Simulation summary

Within r²SCAN on HSE06 geometries, substitutional Au on the Ga site in zinc blende GaP (charge +1, spin 3/2, about Td symmetry, nucleus: P with 3 Ga at 2.36 to 2.37 Å and 1 Au at 2.42 Å, 2.42 Å from the atom with the most spin, mean of 4 alike) (remark: the ground state is unsure; the isotropic part lacks core polarization) is found to have an A$_{iso}$(³¹P) of 58.9 MHz and a ³¹P anisotropic hyperfine coupling constant b (A∥ = a + 2b) of 28.1 MHz.